Simulation summary

Formula, System, Method, Remark, "E_seg,min (from a substitutional site in bulk Al3Sc, negative if bound) [eV]"
chlorine atom in place of aluminum at the Σ5 [001](310) symmetric tilt grain boundary in L12 Al3Sc, one solute atom per 1.06 nm², RPBE, not checked against measurements, -1.76